First-principles data

Task: estimate the r2SCAN result for Y2Rh2Ga in Immm.
Answer: absorptive part ε2 of the interband dielectric function averaged from 800 to 2500 nm 32

Q: What does r2SCAN give for La2Ni4InSb3 in P-4m2?
A: The absorptive part ε2 of the interband dielectric function averaged from 800 to 2500 nm is 22.